First-principles data

We ran ωB97M-V/SMD//B3LYP-D4 on the oxidative reaction of HOCl with the Si–H bond of the silicon model cluster SiH(SiH₃)₂–H in aqueous medium (+3 explicit H2O, 1 M etchant, 1-step oxidation) (remark: this method missed its lab check) and found that its electronic energy of the transition state relative to the separated reactants (Si-O forms, H-O forms, Si-H breaks, O-Cl breaks and H transfer) is 95.7 kJ/mol.